With a dielectric-dependent hybrid+SOC, we obtain for the interface of BaSn0.5Hf0.5O3 with Pb0.5Ca0.5HfO3 on a (001) BaSn0.5Hf0.5O3 substrate a band offset VBM(BaHf0.5Sn0.5O3) − VBM(Ca0.5Pb0.5HfO3) of -1.280 eV, a calculated Eg(BaHf0.5Sn0.5O3) of 6.440 eV and a calculated Eg(Ca0.5Pb0.5HfO3) of 4.443 eV. Calculations on β-Al1.5In0.5O3/β-Al1.25In0.5Ga0.25O3 on β-Al1.25In0.5Ga0.25O3(−201) with a dielectric-dependent hybrid+SOC (remark: this method failed a lab check: barrier for holes) yield a band offset VBM(β-Al1.5In0.5O3) − VBM(β-Al1.25In0.5Ga0.25O3) of -0.149 eV. With a dielectric-dependent hybrid+SOC, we obtain for the interface of β-Ga0.5Al1.5O3 with β-Ga2O3 on a (010) β-Al0.75Ga1.25O3 substrate (remark: this method failed a lab check: barrier for holes) a band offset VBM(β-Ga0.5Al1.5O3) − VBM(β-Ga2O3) of -0.138 eV. With HSE06+SOC, we obtain for the interface of In0.1875Al0.625Ga0.1875N with Al0.875In0.125N on a (0001) GaN substrate (remark: this method failed a lab check: barrier for holes) a band offset VBM(In0.1875Al0.625Ga0.1875N) − VBM(In0.125Al0.875N) of 0.191 eV.